Calculated properties

Compound, Space group, Functional, Remark, Total magnetic moment per atom [μB per atom]
Cs3Tl2Cl9, R-3c, r2SCAN+rVV10, -, 0.00
cubic LiI, "I-43m, #217", DFT-PBE, -, 0.00
rock-salt LiF, -, DFT-r2SCAN, -, 0.00
V7O15, P1, r2SCAN+U, the magnetic order is undecided, 0.00